At the r²SCAN level, fcc Sc shows a real part of the dielectric function at 633 nm of -1.4 and an imaginary part of the dielectric function at 633 nm of 11.
At the r²SCAN level, Ba4IrGa3 [Pmm2] shows a real part of the dielectric function at 633 nm of 1.7 and an imaginary part of the dielectric function at 633 nm of 14.